Computed values

With r2SCAN, we obtain for LaNiO6Cl in P312, No. 149 (remark: not the ground state) a Debye temperature (elastic) of 476.6 K.